r²SCAN+U gives α-Mn$_{2}$SiO$_{4}$ a magnetic moment of 0.00 μB/atom.
DFT (r2SCAN) gives MoAl3 [Immm] a magnetic moment of 0.00 μB/atom.
hybrid DFT (HSE06) predicts that wurtzite-derived MgGeN$_{2}$ has a magnetic moment of 0.00 μB/atom.
DFT (r2SCAN) predicts that CaSe [P6$_{3}$/mmc] has a magnetic moment of 0.00 μB/atom.
vdW-DF3-opt2 gives Pb$_{2}$OIF [Cmme] a magnetic moment of 0.00 μB/atom.
r²SCANh predicts that ordered W$_{0.75}$Mo$_{0.25}$Te$_{3}$O$_{12}$ [P$\bar{1}$] has a magnetic moment of 0.00 μB/atom.
DFT (r2SCAN) gives SrCr3O4 [Pm-3n] a magnetic moment of 1.50 μB/atom.
DFT (r2SCAN) gives Ti6NbV7S26 [P-3] (remark: the magnetic order is undecided) a magnetic moment of 0.28 μB/atom.
r²SCANh predicts that Zn$_{8}$Cu$_{16}$GeSi$_{8}$Te$_{15}$S$_{16}$ [P1] has a magnetic moment of 0.00 μB/atom.
r²SCAN+rVV10 predicts that SrAgSF [P4/nmm] has a magnetic moment of 0.00 μB/atom.
DFT (r2SCAN) predicts that GaScSr$_{2}$Se$_{5}$ [Cmc2$_{1}$] has a magnetic moment of 0.00 μB/atom.
DFT (r2SCAN) predicts that PrMgPt [P-62m] (remark: 4f moments left out) has a magnetic moment of 0.00 μB/atom.